Q: What does DFT-HSE06 give for wurtzite SZn?
A: The calculated band gap is 3.37 eV.
In experiments on SZn (P63mc), the band gap is 3.91 eV (2H, 2 K, gap at Gamma).